Formula  System  Method  Remark  High-frequency dielectric constant perpendicular to the c axis  ε_zz^∞ (z ∥ c)
wurtzite AlN alloyed with Zn and Si at 8.33% and 8.33% of the cation sites, respectively  (0001) film, -2% biaxial strain, one Al40Zn4Si4N48 SQS  DFT (LDA)  the same calculation in r2SCAN+rVV10 missed its lab check  4.56  4.86
wurtzite-structure Al0.67Sc0.33N with 16.7% of its cation sites occupied by Ga  (0001) film, +2% biaxial strain, one Al24Sc16Ga8N48 SQS  DFT-PBEsol  the same calculation in r2SCAN+rVV10 missed its lab check  5.67  6.03
wurtzite GaN alloyed with Mg and Zr at 16.7% and 16.7% of the cation sites, respectively  (0001) film, -2% biaxial strain, one Ga32Mg8Zr8N48 SQS  r²SCAN+rVV10  this method missed its lab check  5.69  5.91
wurtzite AlN alloyed with Ca and Ge at 25% and 25% of the cation sites, respectively  0 GPa, Al24Ca12Ge12N48 quasirandom supercell, single configuration  DFT (LDA)  the same calculation in r2SCAN+rVV10 missed its lab check  5.31  5.41
wurtzite AlN alloyed with Ga and Y at 16.7% and 16.7% of the cation sites, respectively  0 GPa, Al32Ga8Y8N48 quasirandom supercell, single configuration  DFT (LDA)  the same calculation in r2SCAN+rVV10 missed its lab check  5.29  5.40
wurtzite ZnO alloyed with Na and Y at 4.17% and 4.17% of the cation sites, respectively  0 GPa, Zn44Na2Y2O48 quasirandom supercell, single configuration  DFT-HSE06  the same calculation in r2SCAN+rVV10 missed its lab check  3.66  3.71
wurtzite GaN alloyed with Mg and Zr at 8.33% and 8.33% of the cation sites, respectively  0 GPa, Ga40Mg4Zr4N48 quasirandom supercell, single configuration  r²SCAN+rVV10  this method missed its lab check  5.60  5.77
wurtzite AlN with Sr on 12.5% of the cation sites and Ti on 12.5% of the cation sites  stress-free, one quasi-random Al36Sr6Ti6N48 cell  DFT-PBEsol  the same calculation in r2SCAN+rVV10 missed its lab check  5.64  5.89
wurtzite-structure AlN with 25% of its cation sites occupied by Sc  (0001) film, +2% biaxial strain, one Al36Sc12N48 SQS  DFT (LDA)  the same calculation in r2SCAN+rVV10 missed its lab check  5.19  5.50
wurtzite AlN with Gd on 16.7% of the cation sites  (0001) film at +1% biaxial strain, one quasi-random Al40Gd8N48 cell  r²SCAN+rVV10  this method missed its lab check  4.86  4.97
wurtzite AlN with In on 8.33% of the cation sites and La on 8.33% of the cation sites  stress-free, one quasi-random Al40In4La4N48 cell  DFT-r2SCAN  the same calculation in r2SCAN+rVV10 missed its lab check  4.88  5.00
wurtzite-structure Ga0.75Sc0.25N with 8.33% of its cation sites occupied by Al  0 GPa, Ga32Sc12Al4N48 quasirandom supercell, single configuration  r²SCAN+rVV10  this method missed its lab check  5.57  5.73
wurtzite Al0.75Sc0.25N alloyed with Zn and Hf at 8.33% and 8.33% of the cation sites, respectively  0 GPa, Al28Sc12Hf4Zn4N48 quasirandom supercell, single configuration  DFT (LDA)  the same calculation in r2SCAN+rVV10 missed its lab check  5.63  5.99
wurtzite-structure GaN with 33.3% of its cation sites occupied by Dy  0 GPa, Ga32Dy16N48 quasirandom supercell, single configuration  DFT-PBEsol  the same calculation in r2SCAN+rVV10 missed its lab check  6.65  6.74
wurtzite-structure AlN with 33.3% of its cation sites occupied by Sc  (0001) film, +3% biaxial strain, one Al32Sc16N48 SQS  DFT-PBEsol  the same calculation in r2SCAN+rVV10 missed its lab check  5.50  5.95
wurtzite Al0.75Sc0.25N doped with Be on 12.5% of cation sites and charge-compensated by vacancies on 4.17% of the N sites  0 GPa, Al30Sc12Be6N46 quasirandom supercell, single configuration  DFT-PBEsol  the same calculation in r2SCAN+rVV10 missed its lab check  5.27  5.55